When the Sc-Co-Pt compound Sc<sub>3</sub>CoPt<sub>2</sub> (space group P4/mmm) is calculated with PBEsol, the density is 9.828 g/cm³, the mean distance to the nearest neighbour is 2.754 Å, the lattice constant a is 3.176 Å, the lattice constant c is 9.784 Å and the mean distance from the Pt site to its 14 nearest neighbours is 2.983 Å.
When barium strontium aluminum oxide (Ba<sub>2</sub>SrAl<sub>2</sub>O<sub>6</sub>) (space group C2/m) is calculated with r²SCAN, the density is 4.553 g/cm³, the mean distance to the nearest neighbour is 1.951 Å, the lattice constant a is 10.28 Å, the lattice constant b is 6.054 Å, the lattice constant c is 6.728 Å and the β of the conventional cell is 116.9 °.
We ran TASK on the Cs-Cd compound CsCd<sub>2</sub> (space group Imma) and found that its density of states within about 0.2 eV of the Fermi level is 0.614 states/eV per atom.
When Na2CuAsS4 (space group I-42m) is calculated with PBEsol, the formation energy is -0.50 eV/atom.